* uncharged aqueous species [Ta(C5H9NO2)(OH)5], octahedral, singlet, ligand bound by 1 carboxyl O, protonated at amine N; ligand, in any protonation state: L-prolinate: ωB97M-V/SMD//B3LYP-D4 with no outer waters intrinsic atomic orbital charge on Ta 1.97 e, intrinsic atomic orbital charge on the L-prolinate ligand 0.31 e, mean intrinsic atomic orbital charge per hydroxide ligand -0.46 e, intrinsic atomic orbital charge on the most positive H 0.410 e